Crystal & Space group & System & Method & Remark & Smallest-magnitude principal component of A(²⁷Al) [MHz] & Intermediate-magnitude principal value of the ²⁷Al hyperfine tensor [MHz] & Largest-magnitude principal component of A(²⁷Al) [MHz] \\
\hline
wurtzite AlN & - & Li–Ge defect pair (Li$_{Al}$–Ge$_{Al}$), charge +1, spin 1, about C1 symmetry, nucleus: Al with 4 N at 1.86 to 1.89 Å, 1.89 Å from the atom with the most spin & DFT-HSE06 & the ground state is unsure; the isotropic part lacks core polarization & -12.7 & -14.1 & -14.5 \\
theta-Al$_{2}$O$_{3}$ & C2/m & vacancy–Hf defect pair (V$_{O}$–Hf$_{Al}$), charge 0, spin 1/2, on the Al site with 6 O at a mean 1.93 Å and the O site with 3 Al at a mean 1.79 Å, about Cs symmetry, nucleus: Al with 3 O at 1.78 to 1.83 Å, 2.86 Å from the atom with the most spin, mean of 2 alike & DFT-HSE06 & the isotropic part lacks core polarization & 184 & 192 & 233 \\